DFT results

HfOS (space group P213), (110) surface | r2SCAN meta-GGA | surface formation energy: 1.01 J m-2
YRu3Si2 (space group P6/mmm), (30-31) surface | GGA-PBEsol | surface formation energy: 2.18 J m-2
L11 NiCu, (01-12) slab | r²SCAN+rVV10 | surface formation energy: 2.21 J m-2
CsMo3Cl7 (space group P-31c), (10-11) slab | r²SCAN+U+rVV10 | surface formation energy: 0.20 J m-2
YAgTe2 (space group P-42_1m), (101) slab | r2SCAN meta-GGA | surface formation energy: 0.47 J m-2
Ir2Ga5 (space group C2/c), (110) slab | r2SCAN meta-GGA | surface formation energy: 1.11 J m-2
Cu5FeO8 (space group F-43m), (100) slab | r²SCAN+U+rVV10 | surface formation energy: 1.09 J m-2
La2Te2S (space group Pnma), (111) slab | r²SCAN+rVV10 | surface formation energy: 0.76 J m-2